{"formula": "dissociative electron attachment to gas-phase Cr(C6H6)(CO)2 producing Cr(C6H6)(CO)⁻ and CO", "xc": "r2SCAN-D4//ωB97X-D3(BJ)", "remark": "not checked against measurements; a ground state's spin is unsure", "thermodynamic threshold energy at 0 K [eV]": 1.56}